DFT results

inverse spinel cobalt ferrite (#74) | r2SCAN+rVV10 | E_form: -1.58 eV/atom [lab value: CoFe2O4 (cubic, Fd-3m): formation enthalpy = -1088.7 kJ/mol (298 K)]
RbTaN2 (rubidium tantalum nitride) (#122) | DFT-PBE | E_form: -0.90 eV/atom
NaSrPtH3 (sodium strontium platinum hydride) (#194) | hybrid DFT (HSE06) | E_form: -0.51 eV/atom
KAg(CO3)F (#26) | DFT (r2SCAN) | E_form: -1.53 eV/atom
Pb(OH)3 (#146) | DFT (r2SCAN) | E_form: -1.03 eV/atom
TcRhSi2 (technetium rhodium silicide) (#31) | DFT (r2SCAN) | E_form: -0.57 eV/atom
scheelite-type SrZnF4 | r2SCAN+rVV10 | E_form: -3.43 eV/atom
zirconium titanate (ZrTiO4) (#13) | hybrid DFT (HSE06) | E_form: -3.37 eV/atom [lab value: ZrTiO4 (Pbcn): formation enthalpy = -2024.1 kJ/mol, or -3.4964 eV/atom (298 K)]
Ca2Ge2ICl5 (#156) | r2SCAN+rVV10 | E_form: -1.83 eV/atom
ScCuZn2 intermetallic (#225) | DFT-PBE | E_form: -0.27 eV/atom
NaLiCdSe2 (P3m1) | r2SCANh | E_form: -1.18 eV/atom
CaAl4 intermetallic (#139) | DFT (r2SCAN) | E_form: -0.22 eV/atom